Simulation summary

Formula, Functional, Remark, "Surface d-band centre of Mn, referenced to the Fermi energy [eV]", "Surface d-band centre of Ta, referenced to the Fermi energy [eV]"
Ta(110) with 25% of its top-layer atoms replaced by Mn, PBEsol, the clean slab's structure differs between functionals; the added element's arrangement is assumed, -0.12, 1.07